First-principles data

1. Sn2Ge2SeSTe2 (Pm), +1.5% (001) biaxial strain: HSEsol (remark: doubtful: the step to a band edge, which was taken from another method's bands, may not hold here) theoretical band-gap energy 0.6 eV
2. WHfSe4 (P-6m2): PBE+D3(BJ) theoretical band-gap energy 0.0 eV
3. HfZrTi2Te8 (P2/m): PBE+D3(BJ) theoretical band-gap energy 0.0 eV
4. TaNbCN (Cm), +1.2% uniaxial strain along [100]: r2SCAN theoretical band-gap energy 0.0 eV
5. LiCaPb2 (F-43m): RPBE theoretical band-gap energy 0.0 eV
6. PbZrO3 (P4mm): PBEsol theoretical band-gap energy 2.1 eV
7. Ga4AsSb3 (Cm), at 1 GPa: TPSS theoretical band-gap energy 0.0 eV; vs measured: GaAs0.25Sb0.75 (alloy, F-43m) at ambient pressure: band gap = 0.68 eV (polycrystal, 300 K, optical)
8. RbAgCl2 (P4/mmm): HSE06@PBE theoretical band-gap energy 2.9 eV
9. Hf3TiO8 (P2/m): GLLB-SC theoretical band-gap energy 4.5 eV
10. LaY3O6 (Cm): PBE theoretical band-gap energy 4.1 eV
11. ScGe2SbTe5 (P3m1): rVV10 theoretical band-gap energy 0.4 eV
12. Mg2ScGa3O8 (Cm), -1.5% (001) biaxial strain: PBE theoretical band-gap energy 2.6 eV